DFT results

## oxygen vacancy near the interface of nitridation-treated SiO2 on the polar surfaces of 4H-SiC, 0.9 Å into the amorphous SiO2 from interface 1, the Si face, (0001), of 4H-SiC against nitrided SiO2
DFT-HSE06 results
remark: one site in one model; shallow levels aren't counted
stable charge with the Fermi level at the VBM of 4H-SiC: 2 e